Calculated properties

| crystal | symmetry | theory | result |
|---|---|---|---|
| Ni4SnSi3 | Pm | r²SCAN | enthalpy of formation -0.33 eV per atom |
| gadolinium zirconium tantalum boride (GdZrTaB6) | P63/mmc, hexagonal | r²SCAN | enthalpy of formation -0.79 eV per atom |
| CrVF5 | C2/c | r2SCAN+rVV10 | volume 12.7 Å³ per atom |
| lanthanum magnesium iridium silicide (LaMgIr2Si) | P4/nmm, tetragonal | PBE | density 10.00 g/cm3; decomposition energy ΔE_d (compound minus competing phases) -52 meV atom⁻¹; crystal binding energy relative to isolated atoms 5.85 eV per atom; DOS at E_F 0.39 per eV per atom |